DFT results

Calculations on a strontium lanthanum gallate(100) slab [I4mm] (9.6 Å thick film) with HSE12 (remark: doubtful: it includes the strain energy of another functional's geometry) yield a surface energy of 1.17 J/m2.
Calculations on a CuGeSr(11-20) slab [P6$_3$/mmc] (4.1 Å thick film) with DFT-PBEsol yield a surface energy of 1.00 J/m2.
Calculations on a Co$_2$Mo(10-10) slab [P6$_3$/mmc] (8.0 Å thick film) with MACE-MPA-0 (machine-learned potential) yield a surface energy of 2.53 J/m2.
With r2SCAN+SOC, we obtain for a L10 CoNi(110) slab (8.6 Å thick film) (remark: doubtful: it includes the strain energy of another functional's geometry) a surface energy of 2.48 J/m2.
With DFT (r2SCAN), we obtain for the (0001) surface of MoPt3Pd3 [P63/m] (9.0 Å film) a surface energy of 1.83 J/m2.
With DFT (r2SCAN), we obtain for a Co$_4$Ge$_4$Sn$_2$Y(001) slab [I-42m] (12.5 Å thick film) a surface energy of 1.29 J/m2.
Calculations on the (100) surface of Ta8Rh [I4/mmm] (9.7 Å film) with hybrid DFT (HSE06) (remark: doubtful: it includes the strain energy of another functional's geometry) yield a surface energy of 3.24 J/m2.
With HISS, we obtain for a CSnV$_2$ MAX phase(11-20) slab [P6$_3$/mmc] (7.7 Å thick film) (remark: doubtful: it includes the strain energy of another functional's geometry) a surface energy of 2.00 J/m2.
Calculations on a HfNb$_5$Ta$_4$(101) slab [P4/mmm] (9.7 Å thick film) with hybrid DFT (HSE06) (remark: doubtful: it includes the strain energy of another functional's geometry) yield a surface energy of 2.36 J/m2.
With hybrid DFT (HSE06), we obtain for the (11-20) surface of Ta3Ru4Al [R-3m] (6.6 Å film) (remark: doubtful: it includes the strain energy of another functional's geometry) a surface energy of 2.50 J/m2.
With DFT (r2SCAN), we obtain for the (100) surface of Nb2WTiO8 [Cmmm] (3.4 Å film) a surface energy of 1.41 J/m2.
With DFT-PBEsol, we obtain for an Al$_3$CoNi$_2$Ru$_2$(11-20) slab [R3m] (6.1 Å thick film) a surface energy of 2.27 J/m2.
Calculations on the (11-20) surface of SrAlSiH [P3m1] (8.4 Å film) with DFT-PBEsol yield a surface energy of 1.04 J/m2.
Calculations on the (100) surface of YTaO4 [Pmn21] (3.5 Å film) with MACE-MPA-0 (machine-learned potential) yield a surface energy of 0.65 J/m2.
With TM, we obtain for a CaGa$_2$LaPd$_4$(11-20) slab [P-6m2] (10.9 Å thick film) (remark: doubtful: it includes the strain energy of another functional's geometry) a surface energy of 1.33 J/m2.
Calculations on a Ni$_8$Sb(001) slab [I4/mmm] (5.4 Å thick film) with r2SCAN+rVV10 (remark: doubtful: it includes the strain energy of another functional's geometry) yield a surface energy of 2.34 J/m2.